Simulation summary

Compound  Case  Functional  Remark  net Ru GPC at 100 °C [atoms/nm²]  net Ru GPC at 200 °C [atoms/nm²]  net Ru GPC at 300 °C [atoms/nm²]
thermal ALD of Ru on Ru(10-11) from RuO4, then CH3OH  doses: 10 Pa for 2 s then 100 Pa for 10 s, with 5 s purges  a mean-field microkinetic model on optB88-vdW//rev-vdW-DF2 (worse than guessing on published processes)  this model missed its lab check; no growth of Ru, with solid RuO2 favoured; that may be false, as this functional puts deposition too far uphill  0.00  0.00  0.00